DFT results

We ran r²SCAN+rVV10 on a shorted capacitor of wurtzite Zn0.67Mg0.33O (0001) between N-ended VN(111) electrodes (8 cation planes thick, ordered alloy with zigzag chains of the rarer cation, rock-salt VN strained to fit the film, abrupt single-domain model, at the interface that the polarization points toward) (remark: not checked against measurements; an electrode reconstructed) and found that its 2D density of Zn(film)···V(electrode) close contacts is 3.7 per nm², its shortest distance from a film zinc atom to an electrode vanadium atom is 2.87 Å, its average Zn–V contact length (Zn in the film, V in the electrode) is 2.87 Å, its 2D density of Mg(film)···V(electrode) close contacts is 7.3 per nm², its shortest distance from a film magnesium atom to an electrode vanadium atom is 3.11 Å and its average Mg–V contact length (Mg in the film, V in the electrode) is 3.29 Å.